monoclinic ReBr₄ in C2/m
functional: r²SCAN+rVV10
n-type DOS effective mass: 7.8 m_0
CB effective density of states at 300 K: 5.5e+20 cm⁻³
E(next same-spin CB) − E(lowest CB): 0.02 eV
effective hole mass: 1.4 m_0
m*_DOS,h: 5.0 m_0
effective valence band density of states (300 K): 2.8e+20 cm⁻³